r²SCAN gives BiRb2CsF6 in R3 an enthalpy of formation of -2.82 eV per atom.